When aqueous [Ag(CH2N5)2]⁻ (linear, singlet, ligand bound by 2 ring N; ligand, in any protonation state: 5-aminotetrazolate) is calculated with B3LYP-D4/C-PCM with 12 explicit outer waters, the average Ag–N(ring) bond length is 2.093 Å, the number of hydrogen bonds accepted from the solute by outer-shell water molecules is 2 and the H-bond count with outer waters (solute as acceptor) is 8.